Calculations on Si(SiH$_{3}$)$_{3}$-H + F⁻ (aqueous Si-H cleavage, Si cluster model) (extra explicit waters: 2, etchant: 1 M, mechanism: associative) with ωB97M-V/SMD//B3LYP-D4 (remark: this method missed its lab check) yield a gas-phase electronic energy component of the Gibbs free energy of activation at 25 °C of 24.4 kJ/mol, a continuum solvation correction ΔΔG_solv to the free-energy barrier at 25 °C of 39.2 kJ/mol, a zero-point energy contribution to the Gibbs free energy of activation at 25 °C of -12.6 kJ/mol, a ΔH‡_thermal (25 °C, excl. ZPE) of 1.6 kJ/mol and a -TΔS term in the Gibbs free energy barrier at 25 °C of 47.3 kJ/mol.